[r2SCAN+rVV10] amorphous Al2O3 with 7.2 OH per nm², reaction C4H12NOSi* + H2 → C4H13NOSi + H* at a full inhibitor layer of bis(dimethylamino)dimethylsilane (bound by SiMe2(NMe2)2 + H* → SiC4H12N* + C2H7N; 1.8 per nm²), 1.11 nm² cell (remark: an unconfirmed saddle; one patch of a glass that a learned potential made; the slab has a lower form): Bader charge of the reacting Al atom at the transition state = 2.57 e, Bader charge of the reacting O atom at the transition state = -1.51 e
[r2SCAN+rVV10] NH2/H-terminated AlN(10-10), with one NH2 per surface Al and one H per surface N, reaction N-AlMe2* + N2H4 → N-AlMe(NHNH2)* + CH4 (co-reactant's ligand exchange; following N-H* + AlMe3 → N-AlMe2* + CH4; the grafted Al is bonded to one N and one NH2 of the surface), lateral cell area of 0.93 nm² (remark: the saddle covers only part of the step): Bader charge of the reacting Al atom at the transition state = 2.47 e, Bader charge of the reacting C atom at the transition state = -0.62 e